Compound, Method, r(Sn–O) for the bond formed in the first product [Å], Mayer bond index for the Sn-O bond formed in the first product, Sn Hirshfeld charge (first product) [e], H–Cl internuclear separation for the new bond in the second-listed product [Å], Mayer bond order of the second product's new hydrogen–chlorine bond
gas-phase formation of Sn(OH)3Cl and HCl from Sn(OH)2Cl2 and H2O by protonolysis, ωB97X-D3(BJ), 1.94, 1.01, 0.76, 1.28, 0.99